Relaxed structures from a DFT study of Cu substituting for Ni at the (111) twin boundary in MnP-type NiSi

They can include metastable forms and reference structures, such as a clean host or a free molecule. Learned potentials proposed many of the starting structures, and made any amorphous part.

A periodic cell (CuNi119Si120), relaxed in r2SCAN with the first 42 atoms held:
240
Lattice="10.3848 6.2326 0 -7.9396 6.2326 0 0 0 25.4229" pbc="T T T"
Ni 0.103 1.314 0
Ni -0.793 5.013 0
Ni 5.316 5.013 0
Ni -1.729 7.547 0
Ni 4.38 7.547 0
Ni 3.484 11.246 0
Si -4.029 7.242 1.133
Si 2.079 7.241 1.133
Si 8.188 7.241 1.133
Ni 2.18 2.553 1.3
Si -0.035 3.245 1.3
Si -2.482 4.264 1.333
Si 3.626 4.264 1.333
Ni 0.349 8.785 1.3
Ni 6.457 8.785 1.3
Si -1.867 9.478 1.3
Si 4.241 9.478 1.3
Si 1.794 10.497 1.333
Ni -4.705 5.041 1.553
Ni 1.403 5.041 1.553
Ni 7.512 5.041 1.553
Si -6.441 6.582 1.653
Si -0.333 6.581 1.653
Si 5.776 6.581 1.653
Si -6.441 6.582 23.769
Si -0.333 6.581 23.769
Si 5.776 6.581 23.769
Ni -4.705 5.041 23.87
Ni 1.403 5.041 23.87
Ni 7.512 5.041 23.87
Ni 2.18 2.553 24.123
Si -0.035 3.245 24.123
Si -2.482 4.264 24.09
Si 3.626 4.264 24.09
Ni 0.349 8.785 24.123
Ni 6.457 8.785 24.123
Si -1.867 9.478 24.123
Si 4.241 9.478 24.123
Si 1.794 10.497 24.09
Si -4.029 7.242 24.29
Si 2.079 7.241 24.29
Si 8.188 7.241 24.29
Ni -2.554 6.247 2.486
Ni 3.554 6.246 2.485
Ni 9.662 6.247 2.487
Ni -1.696 2.526 2.757
Ni -3.527 8.759 2.757
Ni 2.58 8.758 2.756
Si 2.139 2.175 3.501
Si 0.307 8.407 3.502
Si 6.416 8.407 3.503
Ni 0.427 3.694 3.669
Ni -1.404 9.927 3.671
Ni 4.704 9.925 3.668
Si -4.289 5.478 3.808
Si 1.82 5.479 3.808
Si 7.927 5.479 3.81
Si -1.824 4.498 3.886
Si 4.284 4.497 3.886
Si 2.452 10.73 3.885
Ni -6.521 6.241 3.999
Ni -0.412 6.241 4
Ni 5.696 6.241 4
Si -0.304 1.535 4.248
Si -2.133 7.767 4.249
Si 3.973 7.765 4.245
Ni -4.386 7.477 4.986
Ni 1.717 7.477 4.99
Ni 7.827 7.478 4.991
Ni -3.541 3.738 5.241
Ni 2.569 3.738 5.238
Ni 0.736 9.97 5.24
Si 0.309 3.435 5.953
Si -1.521 9.665 5.957
Si 4.582 9.658 5.951
Ni -1.397 4.963 6.17
Ni 4.709 4.962 6.17
Ni 2.877 11.193 6.17
Si -6.114 6.729 6.303
Si -0.005 6.731 6.316
Si 6.105 6.725 6.314
Si -3.649 5.73 6.393
Si 2.452 5.726 6.393
Si 8.564 5.729 6.393
Ni -0.429 1.265 6.538
Ni -2.261 7.495 6.54
Ni 3.847 7.491 6.534
Si -2.136 2.795 6.751
Si 3.973 2.794 6.752
Si 2.141 9.024 6.75
Ni 1.714 2.493 7.458
Ni -0.118 8.721 7.47
Ni 5.99 8.716 7.463
Ni -5.372 4.967 7.702
Ni 0.728 4.981 7.72
Ni 6.843 4.979 7.718
Si -1.531 4.696 8.458
Si 4.585 4.687 8.455
Si 2.755 10.927 8.459
Ni -3.257 6.218 8.727
Ni 2.862 6.209 8.71
Ni 8.974 6.219 8.709
Si 0.005 1.732 8.825
Si -5.488 6.97 8.836
Si 4.276 7.949 8.816
Si -1.837 7.957 8.822
Si 0.633 6.979 8.9
Si 6.742 6.977 8.897
Ni -2.253 2.531 9.035
Ni 3.846 2.529 9.046
Ni 2.026 8.762 9.037
Si -3.968 4.046 9.203
Si 2.138 4.049 9.206
Si 0.322 10.288 9.207
Ni 5.992 3.702 9.939
Ni 4.145 9.919 9.936
Ni -0.138 3.708 9.953
Ni -7.186 6.228 10.226
Ni -1.098 6.21 10.222
Ni 5.008 6.205 10.217
Si -3.301 5.836 11.072
Si 2.787 5.873 11.061
Si 8.897 5.88 11.056
Cu -5.055 7.435 11.223
Ni 1.047 7.415 11.16
Ni 7.152 7.412 11.157
Si 0.595 1.988 11.372
Si -1.808 2.987 11.416
Si 4.36 3.048 11.42
Ni -4.016 3.657 11.409
Ni 2.108 3.659 11.41
Si -1.173 8.194 11.371
Si 4.924 8.18 11.376
Si 2.487 9.212 11.412
Ni 0.273 9.908 11.412
Si -5.778 5.146 11.593
Si 0.376 5.216 11.582
Si 6.478 5.214 11.58
Ni -1.05 1.216 12.721
Ni -1.924 4.914 12.73
Ni 4.177 4.928 12.738
Ni 3.237 7.446 12.717
Ni -2.872 7.453 12.699
Ni 2.342 11.144 12.714
Si 0.366 5.223 13.848
Si 6.475 5.225 13.847
Si -5.738 5.238 13.855
Si 0.651 1.964 14.048
Si -1.8 2.983 14.025
Si 4.309 2.983 14.021
Ni -4.015 3.682 14.011
Ni 2.094 3.678 14.015
Si -1.184 8.197 14.047
Si 4.926 8.2 14.047
Si 2.478 9.216 14.015
Ni 0.261 9.91 14.013
Ni -5.06 7.423 14.297
Ni 1.038 7.423 14.265
Ni 7.147 7.423 14.269
Si -3.325 5.886 14.365
Si 2.772 5.884 14.377
Si 8.885 5.88 14.371
Ni -7.22 6.218 15.207
Ni -1.107 6.216 15.203
Ni 4.998 6.217 15.2
Ni -0.134 3.704 15.473
Ni 5.972 3.703 15.47
Ni 4.14 9.939 15.468
Si -3.97 4.052 16.216
Si 2.14 4.053 16.219
Si 0.307 10.285 16.216
Ni -2.257 2.535 16.388
Ni 3.853 2.535 16.394
Ni 2.02 8.768 16.386
Si -5.486 6.984 16.539
Si 0.627 6.983 16.524
Si 6.733 6.983 16.524
Si -0.009 1.734 16.605
Si -1.837 7.965 16.602
Si 4.27 7.966 16.601
Ni -3.253 6.222 16.711
Ni 2.858 6.221 16.718
Ni 8.965 6.22 16.718
Si -1.529 4.696 16.964
Si 4.581 4.695 16.964
Si 2.748 10.926 16.964
Ni -5.379 4.982 17.707
Ni 0.728 4.984 17.706
Ni 6.837 4.984 17.704
Ni 1.709 2.492 17.961
Ni -0.121 8.723 17.957
Ni 5.987 8.723 17.957
Si -2.138 2.797 18.673
Si 3.97 2.798 18.677
Si 2.138 9.029 18.672
Ni -0.433 1.266 18.889
Ni -2.264 7.5 18.886
Ni 3.845 7.499 18.887
Si -3.656 5.733 19.029
Si 2.451 5.732 19.03
Si 8.559 5.732 19.03
Si -6.117 6.732 19.111
Si -0.009 6.732 19.108
Si 6.101 6.732 19.108
Ni -1.402 4.967 19.251
Ni 4.707 4.968 19.252
Ni 2.875 11.198 19.252
Si 0.304 3.437 19.469
Si -1.526 9.669 19.467
Si 4.581 9.667 19.467
Ni -3.544 3.742 20.181
Ni 2.564 3.742 20.184
Ni 0.733 9.974 20.182
Ni -4.392 7.48 20.435
Ni 1.715 7.48 20.433
Ni 7.823 7.48 20.433
Si -0.305 1.537 21.176
Si -2.136 7.77 21.174
Si 3.971 7.769 21.175
Ni -6.522 6.243 21.423
Ni -0.414 6.243 21.422
Ni 5.694 6.244 21.422
Si -1.826 4.499 21.535
Si 4.282 4.5 21.536
Si 2.451 10.731 21.536
Si -4.291 5.481 21.615
Si 1.817 5.482 21.615
Si 7.926 5.481 21.615
Ni 0.424 3.697 21.754
Ni -1.407 9.929 21.753
Ni 4.701 9.929 21.753
Si 2.136 2.177 21.921
Si 0.304 8.409 21.921
Si 6.412 8.41 21.921
Ni -1.698 2.528 22.667
Ni -3.529 8.76 22.666
Ni 2.579 8.76 22.667
Ni -2.555 6.248 22.936
Ni 3.554 6.248 22.937
Ni 9.662 6.247 22.937

A periodic cell (CuNi119Si120), relaxed in r2SCAN with the first 42 atoms held:
240
Lattice="10.3848 6.2326 0 -7.9396 6.2326 0 0 0 25.4229" pbc="T T T"
Ni 0.103 1.314 0
Ni -0.793 5.013 0
Ni 5.316 5.013 0
Ni -1.729 7.547 0
Ni 4.38 7.547 0
Ni 3.484 11.246 0
Si -4.029 7.242 1.133
Si 2.079 7.241 1.133
Si 8.188 7.241 1.133
Ni 2.18 2.553 1.3
Si -0.035 3.245 1.3
Si -2.482 4.264 1.333
Si 3.626 4.264 1.333
Ni 0.349 8.785 1.3
Ni 6.457 8.785 1.3
Si -1.867 9.478 1.3
Si 4.241 9.478 1.3
Si 1.794 10.497 1.333
Ni -4.705 5.041 1.553
Ni 1.403 5.041 1.553
Ni 7.512 5.041 1.553
Si -6.441 6.582 1.653
Si -0.333 6.581 1.653
Si 5.776 6.581 1.653
Si -6.441 6.582 23.769
Si -0.333 6.581 23.769
Si 5.776 6.581 23.769
Ni -4.705 5.041 23.87
Ni 1.403 5.041 23.87
Ni 7.512 5.041 23.87
Ni 2.18 2.553 24.123
Si -0.035 3.245 24.123
Si -2.482 4.264 24.09
Si 3.626 4.264 24.09
Ni 0.349 8.785 24.123
Ni 6.457 8.785 24.123
Si -1.867 9.478 24.123
Si 4.241 9.478 24.123
Si 1.794 10.497 24.09
Si -4.029 7.242 24.29
Si 2.079 7.241 24.29
Si 8.188 7.241 24.29
Ni -2.555 6.247 2.486
Ni 3.554 6.247 2.485
Ni 9.662 6.247 2.486
Ni -1.696 2.527 2.756
Ni -3.527 8.759 2.756
Ni 2.58 8.759 2.756
Si 2.137 2.175 3.501
Si 0.305 8.409 3.502
Si 6.415 8.408 3.502
Ni 0.426 3.695 3.669
Ni -1.406 9.928 3.672
Ni 4.703 9.928 3.669
Si -4.289 5.48 3.808
Si 1.818 5.481 3.806
Si 7.927 5.479 3.809
Si -1.825 4.498 3.886
Si 4.284 4.499 3.885
Si 2.452 10.73 3.886
Ni -6.522 6.241 3.999
Ni -0.414 6.242 3.999
Ni 5.696 6.242 3.999
Si -0.303 1.536 4.247
Si -2.135 7.768 4.249
Si 3.974 7.768 4.245
Ni -4.39 7.478 4.987
Ni 1.717 7.48 4.987
Ni 7.827 7.478 4.988
Ni -3.541 3.741 5.239
Ni 2.566 3.739 5.236
Ni 0.736 9.971 5.24
Si 0.307 3.435 5.954
Si -1.522 9.667 5.958
Si 4.583 9.665 5.953
Ni -1.4 4.965 6.171
Ni 4.71 4.964 6.17
Ni 2.877 11.195 6.172
Si -6.114 6.728 6.312
Si -0.006 6.731 6.312
Si 6.104 6.731 6.312
Si -3.654 5.731 6.393
Si 2.451 5.73 6.382
Si 8.562 5.73 6.394
Ni -0.429 1.265 6.534
Ni -2.262 7.499 6.539
Ni 3.848 7.496 6.531
Si -2.136 2.795 6.748
Si 3.971 2.796 6.743
Si 2.141 9.025 6.75
Ni 1.711 2.487 7.462
Ni -0.117 8.72 7.465
Ni 5.992 8.725 7.46
Ni -5.376 4.977 7.714
Ni 0.728 4.983 7.713
Ni 6.839 4.982 7.72
Si -1.525 4.695 8.46
Si 4.587 4.689 8.46
Si 2.753 10.922 8.46
Ni -3.248 6.219 8.709
Ni 2.865 6.22 8.684
Ni 8.97 6.217 8.707
Si -0.003 1.729 8.821
Si -1.834 7.968 8.826
Si 4.278 7.963 8.815
Si -5.484 6.975 8.888
Si 0.629 6.979 8.9
Si 6.74 6.986 8.889
Ni -2.25 2.535 9.034
Ni 3.852 2.526 9.024
Ni 2.021 8.763 9.035
Si -3.967 4.05 9.205
Si 2.144 4.054 9.193
Si 0.308 10.28 9.205
Ni -0.131 3.701 9.949
Ni 5.967 3.706 9.97
Ni 4.143 9.927 9.953
Ni -7.215 6.211 10.221
Ni -1.108 6.216 10.223
Ni 5.011 6.218 10.213
Si 2.747 5.912 10.996
Si -3.331 5.87 11.054
Si 8.899 5.882 11.053
Ni -5.076 7.402 11.142
Ni 7.16 7.425 11.147
Ni 1.027 7.429 11.165
Si 0.654 1.967 11.376
Si 4.303 2.93 11.384
Si -1.792 2.985 11.408
Ni -4.011 3.671 11.41
Ni 2.103 3.682 11.394
Si -1.185 8.2 11.381
Si 4.932 8.19 11.378
Si 2.485 9.209 11.409
Ni 0.273 9.907 11.41
Si -5.746 5.209 11.579
Si 0.365 5.218 11.579
Si 6.51 5.237 11.574
Ni -1.033 1.218 12.712
Ni -1.934 4.911 12.711
Cu 4.11 4.926 12.711
Ni -2.872 7.432 12.711
Ni 3.239 7.428 12.711
Ni 2.344 11.139 12.711
Si -5.746 5.209 13.844
Si 0.365 5.218 13.844
Si 6.51 5.237 13.85
Si 0.655 1.966 14.047
Si 4.302 2.93 14.039
Si -1.792 2.986 14.015
Ni -4.011 3.67 14.013
Ni 2.103 3.682 14.028
Si -1.185 8.198 14.041
Si 4.932 8.189 14.045
Si 2.485 9.209 14.013
Ni 0.272 9.906 14.013
Ni -5.075 7.402 14.281
Ni 1.027 7.429 14.259
Ni 7.16 7.425 14.277
Si -3.33 5.87 14.369
Si 2.747 5.911 14.427
Si 8.9 5.881 14.369
Ni -7.215 6.21 15.203
Ni -1.108 6.215 15.201
Ni 5.01 6.217 15.211
Ni -0.131 3.701 15.473
Ni 5.967 3.706 15.453
Ni 4.143 9.926 15.47
Si -3.966 4.05 16.217
Si 2.144 4.053 16.229
Si 0.308 10.28 16.217
Ni -2.25 2.534 16.387
Ni 3.852 2.526 16.398
Ni 2.021 8.762 16.386
Si -5.484 6.975 16.535
Si 0.629 6.979 16.523
Si 6.74 6.986 16.534
Si -0.003 1.728 16.603
Si -1.835 7.968 16.598
Si 4.277 7.962 16.609
Ni -3.248 6.219 16.714
Ni 2.865 6.219 16.74
Ni 8.97 6.216 16.716
Si -1.525 4.694 16.963
Si 4.587 4.688 16.963
Si 2.753 10.921 16.962
Ni -5.376 4.977 17.709
Ni 0.729 4.983 17.709
Ni 6.84 4.982 17.702
Ni 1.711 2.486 17.961
Ni -0.118 8.719 17.958
Ni 5.992 8.725 17.963
Si -2.135 2.795 18.674
Si 3.972 2.796 18.679
Si 2.141 9.025 18.672
Ni -0.429 1.264 18.889
Ni -2.262 7.498 18.884
Ni 3.847 7.495 18.892
Si -3.653 5.731 19.03
Si 2.452 5.73 19.04
Si 8.562 5.73 19.029
Si -6.114 6.728 19.111
Si -0.006 6.731 19.111
Si 6.104 6.731 19.111
Ni -1.4 4.965 19.251
Ni 4.71 4.964 19.252
Ni 2.877 11.195 19.25
Si 0.307 3.435 19.469
Si -1.522 9.667 19.465
Si 4.583 9.665 19.471
Ni -3.542 3.741 20.183
Ni 2.566 3.739 20.186
Ni 0.736 9.972 20.182
Ni -4.391 7.478 20.436
Ni 1.717 7.479 20.436
Ni 7.827 7.478 20.435
Si -0.304 1.536 21.177
Si -2.135 7.768 21.174
Si 3.973 7.768 21.178
Ni -6.521 6.241 21.422
Ni -0.413 6.242 21.423
Ni 5.696 6.242 21.423
Si -1.824 4.498 21.536
Si 4.284 4.499 21.537
Si 2.452 10.73 21.536
Si -4.29 5.479 21.615
Si 1.818 5.48 21.617
Si 7.927 5.479 21.614
Ni 0.425 3.695 21.755
Ni -1.406 9.928 21.752
Ni 4.703 9.927 21.755
Si 2.137 2.175 21.922
Si 0.305 8.409 21.922
Si 6.415 8.408 21.921
Ni -1.697 2.527 22.667
Ni -3.528 8.759 22.667
Ni 2.579 8.759 22.667
Ni -2.555 6.247 22.937
Ni 3.554 6.247 22.938
Ni 9.662 6.247 22.936

A periodic cell (CuNi119Si120), relaxed in r2SCAN with the first 42 atoms held:
240
Lattice="10.3848 6.2326 0 -7.9396 6.2326 0 0 0 25.4229" pbc="T T T"
Ni 0.103 1.314 0
Ni -0.793 5.013 0
Ni 5.316 5.013 0
Ni -1.729 7.547 0
Ni 4.38 7.547 0
Ni 3.484 11.246 0
Si -4.029 7.242 1.133
Si 2.079 7.241 1.133
Si 8.188 7.241 1.133
Ni 2.18 2.553 1.3
Si -0.035 3.245 1.3
Si -2.482 4.264 1.333
Si 3.626 4.264 1.333
Ni 0.349 8.785 1.3
Ni 6.457 8.785 1.3
Si -1.867 9.478 1.3
Si 4.241 9.478 1.3
Si 1.794 10.497 1.333
Ni -4.705 5.041 1.553
Ni 1.403 5.041 1.553
Ni 7.512 5.041 1.553
Si -6.441 6.582 1.653
Si -0.333 6.581 1.653
Si 5.776 6.581 1.653
Si -6.441 6.582 23.769
Si -0.333 6.581 23.769
Si 5.776 6.581 23.769
Ni -4.705 5.041 23.87
Ni 1.403 5.041 23.87
Ni 7.512 5.041 23.87
Ni 2.18 2.553 24.123
Si -0.035 3.245 24.123
Si -2.482 4.264 24.09
Si 3.626 4.264 24.09
Ni 0.349 8.785 24.123
Ni 6.457 8.785 24.123
Si -1.867 9.478 24.123
Si 4.241 9.478 24.123
Si 1.794 10.497 24.09
Si -4.029 7.242 24.29
Si 2.079 7.241 24.29
Si 8.188 7.241 24.29
Ni -2.554 6.247 2.485
Ni 3.554 6.247 2.487
Ni 9.662 6.248 2.486
Ni -1.696 2.526 2.757
Ni -3.528 8.76 2.756
Ni 2.581 8.759 2.756
Si 2.138 2.176 3.503
Si 0.307 8.409 3.502
Si 6.415 8.409 3.503
Ni 0.426 3.696 3.672
Ni -1.405 9.929 3.668
Ni 4.702 9.929 3.672
Si -4.289 5.481 3.809
Si 1.819 5.48 3.809
Si 7.927 5.482 3.809
Si -1.825 4.498 3.886
Si 4.284 4.498 3.888
Si 2.452 10.732 3.885
Ni -6.52 6.243 4
Ni -0.413 6.242 3.999
Ni 5.696 6.243 4
Si -0.303 1.535 4.249
Si -2.134 7.77 4.245
Si 3.975 7.769 4.248
Ni -4.389 7.48 4.988
Ni 1.719 7.479 4.988
Ni 7.826 7.48 4.99
Ni -3.541 3.74 5.241
Ni 2.568 3.74 5.241
Ni 0.736 9.974 5.239
Si 0.308 3.434 5.956
Si -1.524 9.672 5.953
Si 4.587 9.669 5.959
Ni -1.399 4.965 6.171
Ni 4.708 4.966 6.174
Ni 2.88 11.199 6.169
Si -6.111 6.733 6.314
Si -0.008 6.736 6.309
Si 6.103 6.732 6.316
Si -3.654 5.731 6.393
Si 2.453 5.731 6.393
Si 8.563 5.731 6.393
Ni -0.428 1.266 6.538
Ni -2.261 7.499 6.531
Ni 3.847 7.498 6.537
Si 2.141 9.029 6.747
Si -2.137 2.795 6.751
Si 3.973 2.796 6.752
Ni 1.714 2.492 7.467
Ni -0.119 8.729 7.46
Ni 5.99 8.723 7.469
Ni -5.376 4.986 7.721
Ni 0.723 4.987 7.715
Ni 6.839 4.984 7.72
Si -1.527 4.689 8.458
Si 4.585 4.697 8.462
Si 2.75 10.919 8.452
Ni -3.247 6.222 8.706
Ni 2.859 6.225 8.705
Ni 8.97 6.22 8.708
Si -0.001 1.733 8.822
Si -1.839 7.975 8.81
Si 4.277 7.965 8.824
Si -5.472 6.988 8.899
Si 0.625 6.992 8.882
Si 6.74 6.983 8.901
Ni -2.253 2.536 9.037
Ni 3.852 2.54 9.046
Ni 2.025 8.766 9.034
Si -3.966 4.054 9.209
Si 2.141 4.069 9.188
Si 0.314 10.287 9.206
Ni -0.124 3.702 9.966
Ni 5.983 3.707 9.95
Ni 4.146 9.935 9.952
Ni -7.202 6.196 10.2
Ni -1.116 6.225 10.196
Ni 5.007 6.214 10.226
Si 2.784 5.91 11.042
Si -3.333 5.882 11.056
Si 8.896 5.882 11.056
Ni 1.044 7.423 11.144
Ni -5.073 7.428 11.171
Ni 7.153 7.421 11.159
Si 0.607 1.91 11.365
Si -1.795 2.987 11.417
Si 4.367 2.952 11.408
Ni -4.009 3.68 11.414
Si -1.167 8.192 11.38
Si 4.932 8.199 11.38
Si 2.486 9.217 11.41
Ni 0.271 9.91 11.411
Cu 2.091 3.66 11.496
Si -5.746 5.216 11.583
Si 6.481 5.223 11.582
Si 0.308 5.257 11.587
Ni -1.057 1.212 12.726
Ni -1.947 4.912 12.723
Ni 4.162 4.897 12.689
Ni -2.858 7.434 12.718
Ni 3.241 7.447 12.716
Ni 2.336 11.143 12.717
Si -5.748 5.219 13.846
Si 0.372 5.215 13.847
Si 6.472 5.216 13.846
Si 0.644 1.955 14.05
Si -1.804 2.984 14.022
Si 4.313 2.977 14.011
Ni -4.018 3.674 14.014
Ni 2.095 3.669 14.032
Si 4.928 8.192 14.049
Si 2.479 9.212 14.015
Ni 0.264 9.904 14.013
Si -1.178 8.192 14.053
Ni -5.071 7.418 14.264
Ni 1.045 7.414 14.268
Ni 7.148 7.417 14.271
Si -3.337 5.877 14.374
Si 2.784 5.873 14.366
Si 8.883 5.873 14.374
Ni -7.218 6.208 15.206
Ni -1.108 6.208 15.201
Ni 5.002 6.211 15.204
Ni -0.136 3.699 15.471
Ni 5.973 3.698 15.469
Ni 4.141 9.931 15.47
Si -3.969 4.048 16.218
Si 2.141 4.05 16.228
Si 0.307 10.28 16.217
Ni -2.256 2.53 16.39
Ni 3.852 2.529 16.386
Ni 2.02 8.761 16.386
Si -5.481 6.978 16.524
Si 0.627 6.977 16.524
Si 6.735 6.979 16.527
Si -0.007 1.727 16.604
Si -1.838 7.959 16.602
Si 4.271 7.961 16.604
Ni -3.25 6.215 16.718
Ni 2.859 6.217 16.716
Ni 8.965 6.214 16.718
Si -1.528 4.689 16.964
Si 4.582 4.689 16.962
Si 2.748 10.92 16.964
Ni -5.38 4.98 17.705
Ni 0.728 4.98 17.707
Ni 6.837 4.979 17.705
Ni 1.71 2.485 17.959
Ni -0.121 8.718 17.957
Ni 5.987 8.719 17.959
Si -2.138 2.793 18.675
Si 3.97 2.792 18.672
Si 2.138 9.024 18.673
Ni -0.432 1.262 18.889
Ni -2.264 7.494 18.887
Ni 3.845 7.495 18.888
Si -3.657 5.728 19.03
Si 2.452 5.729 19.03
Si 8.559 5.728 19.031
Si -6.116 6.727 19.109
Si -0.008 6.729 19.11
Si 6.101 6.728 19.109
Ni -1.401 4.963 19.252
Ni 4.707 4.962 19.25
Ni 2.875 11.195 19.251
Si 0.305 3.432 19.468
Si -1.526 9.664 19.466
Si 4.583 9.665 19.467
Ni -3.543 3.738 20.183
Ni 2.565 3.738 20.182
Ni 0.733 9.97 20.182
Ni -4.393 7.477 20.433
Ni 1.716 7.477 20.434
Ni 7.824 7.477 20.434
Si -0.305 1.535 21.176
Si -2.137 7.767 21.175
Si 3.972 7.768 21.176
Ni -6.522 6.241 21.422
Ni -0.414 6.241 21.422
Ni 5.694 6.241 21.422
Si -1.825 4.498 21.536
Si 4.283 4.498 21.535
Si 2.451 10.73 21.535
Si -4.291 5.479 21.615
Si 1.818 5.479 21.615
Si 7.926 5.479 21.615
Ni 0.425 3.694 21.754
Ni -1.407 9.927 21.753
Ni 4.701 9.927 21.754
Si 2.137 2.175 21.921
Si 0.305 8.408 21.921
Si 6.413 8.407 21.921
Ni -1.698 2.526 22.667
Ni -3.529 8.759 22.666
Ni 2.579 8.759 22.667
Ni -2.555 6.247 22.936
Ni 3.553 6.246 22.936
Ni 9.661 6.246 22.936
